| compound | space group | system | method | remark | highest-frequency Γ mode without LO–TO splitting [cm^-1] |
|---|---|---|---|---|---|
| AsAt3 | R-3 | pressure: 1.5 GPa | r2SCAN+D3(BJ) | without LO-TO splitting | 184 |
| AgNb2 | P4/nmm | - | PBEsol | without LO-TO splitting | 232 |